Simulation summary

r2SCAN gives As2 Ga3 N1 (P3m1, No. 156) a computed band gap of 0.00 eV.
PBEsol predicts that Bi1 Ga1 Zr2 (Amm2, No. 38) (+3% shear deformation between [001] and [010]) has a computed band gap of 0.00 eV.